| Formula | System | Theory | Remark | Result |
|---|---|---|---|---|
| bare TiN(111), ending in Ti | surface Ti atom (bonded to 3 N, and to O of the adsorbate; level with the adsorbate-free surface's top heavy atom; one of 6 alike) beside reacted RuO4 (split into Ru (on Ti) and 4 × O (on Ti)), θ = 1.08 nm⁻² | RPBE ΔSCF on r2SCAN+rVV10 geometries | its lab check passed, but had no case like this; its calibration, in a metal, may not carry over; other products may be lower | E<sub>B</sub>(Ti 2p3/2) (E<sub>F</sub> = 0, calibrated to one experimental line) 454.46 eV |
| clean C54-TiSi<sub>2</sub>(001) slab | surface Ti atom (bonded to 8 Si, and to Br of the adsorbate; 0.1 Å above the adsorbate-free surface's top heavy atom; one of 2 alike) beside intact adsorbed TiBr4, θ = 0.64 nm⁻² | r2SCAN ΔSCF on r2SCAN+rVV10 geometries | its lab check passed, but had no case like this; the thin slab distorts; the surface is metastable, as it has a lower form; partly dissociated, with a bond stretched by over 18%; its calibration, in a metal, may not carry over | E<sub>B</sub>(Ti 2p3/2) (E<sub>F</sub> = 0, calibrated to one experimental line) 454.07 eV |
| TiO<sub>2</sub>(101) (anatase, clean surface) | surface Ti atom (bonded to H and 5 O; 0.7 Å below the adsorbate-free surface's top heavy atom) beside the adsorbed product of the step SiH3* → SiH2* + H* (earlier: SiH3(NiPr2) dissociates at its bond to NiPr2), θ = 0.86 nm⁻² | r2SCAN ΔSCF on r2SCAN+rVV10 geometries | its lab check passed, but had no case like this; its calibration, in a metal, may not carry over; the product may have lower forms; less sure, as electrons probably drifted into a level that the hole pulls down; less sure for a transition metal in a compound | Ti 2p3/2 core-level binding energy (CLBE, from the surface's pre-adsorption vacuum level, aligned to one measured peak) 462.67 eV |
| bare (0001)-oriented titanium surface | surface Ti atom (bonded to 2 H and 11 Ti; 0.3 Å below the adsorbate-free surface's top heavy atom) beside reacted SiMe3(NHSiMe3) (split into C6H12NSi2 (on Ti) and 7 × H (on Ti)), θ = 0.84 nm⁻² | r2SCAN ΔSCF on r2SCAN+rVV10 geometries | its lab check passed, but had no case like this; other products may be lower | E<sub>B</sub>(Ti 2p3/2) (E<sub>F</sub> = 0, calibrated to one experimental line) 453.29 eV; Ti 2p3/2 binding energy shift relative to the substrate peak -0.43 eV; initial-state contribution to the Ti 2p3/2 core-level shift relative to the substrate peak -0.46 eV; Ti 2p3/2 final-state shift vs. the substrate line 0.03 eV |
| m-HfO<sub>2</sub>(010) with TiN(001) top and bottom electrodes and 7.5 additional O atoms per nm² | Ti atom (bonded to 5 N at 2.02 to 2.17 Å and 1 O at 2.15 Å; bonded to the added O; 4.4 Å into the electrode from the electrode's other outer plane) at O on N's site (4.4 Å into the electrode from the electrode's outer plane) in a stack | r2SCAN ΔSCF | atoms' shifts narrowly missed their lab check; one small model of the interface | Ti 2p3/2 core-electron binding energy (CEBE) from the Fermi level, with one-line calibration to experiment 455.32 eV; shift in the titanium 2p binding energy from its average in the interior of the electrode in the structure without the defect 0.17 eV |